{"compound": "orthorhombic BiRb4F", "space_group": "Cmcm", "method": "r2SCAN+rVV10", "calculated E_g [eV]": 0.38}
{"compound": "orthorhombic NiLiAsO4", "space_group": "Imma", "method": "DFT-HSE06", "calculated E_g [eV]": 4.61}
{"compound": "orthorhombic MnLuCsO3", "space_group": "Cmcm", "method": "DFT-HSE06", "calculated E_g [eV]": 2.96}
{"compound": "orthorhombic Sn4AuK3", "space_group": "Pmmn", "method": "DFT-HSE06", "calculated E_g [eV]": 0.79}